First-principles data

Ba3SnSb2O9 in P-3m1, 121Sb Mössbauer spectrum
functional: r²SCAN
isomer shift against InSb (Sb): -1.92 mm/s
quadrupole coupling (Sb): 0.18 mm/s

GdMgCuAs2 in P3m1
functional: r²SCAN shifted to the HSE06 gap
calculated onset above band gap: 0.78 eV
onset of direct absorption at 10 per μm: 1.87 eV
direct absorption at 589 nm: 35 per μm
efficiency of an ideal solar cell 0.5 μm thick by direct absorption: 15.7 %

La2Zn3Al5 in P-4m2
functional: r²SCAN
mean Bader charge (La): 1.37 e
mean Bader charge (Zn): -0.92 e
mean Bader charge (Al): 0.00 e

Cs2GaH3P4O14 in P21/c
functional: r²SCAN with spin–orbit coupling
valence spin splitting: 0.00 meV
valence spin splitting coefficient α: 0.00 eV Å
conduction spin splitting: 0.00 meV
conduction spin splitting coefficient α: 0.00 eV Å